DFT results

Formula	Case	Method	Remark	Result
α-cristobalite SiO2(101) with 4.9 single silanols per nm²	reaction O-SiMe3* + Hf(NEtMe)4 → O-Hf(NEtMe)3* + SiMe3(NEtMe) (inhibitor's displacement; following O-H* + SiMe3(NMe2) → O-SiMe3* + HNMe2; the grafted Si is bonded to one O of the surface), 1.63 nm² cell	HSE06-D3(BJ)//r²SCAN+rVV10	not checked against measurements; a higher saddle may lie on the way; other bonds change too	reverse barrier (from the adsorbed products) 2.14 eV
Si(100)-(2×1), with one F on each dimer atom	etch step (*Ge)2SiF2 + F(g) → (*Ge)SiF3 + *Ge• (F• breaking the Si-Ge back bond, from the Si side; once the site has reacted with 1 F2; Ge in place of three of the site's Si neighbours), 1.18 nm² cell	RPBE//r²SCAN+rVV10	r2SCAN+rVV10 missed its lab check on barriers; a barrierless path may exist; its electronic state is in doubt; semilocal DFT tends to lower or remove radicals' barriers; the path was followed in a higher electronic state; the saddle covers only a later part of the step; the saddle covers only part of the step	reverse barrier 0.72 eV